orthorhombic LiAlF4 in Pnc2 was studied in r2SCAN, where its magnetic moment per atom equals 0.00 μB/atom.
orthorhombic MnO in Iba2 was studied in r2SCAN+U, where its magnetic moment per atom equals 0.00 μB/atom.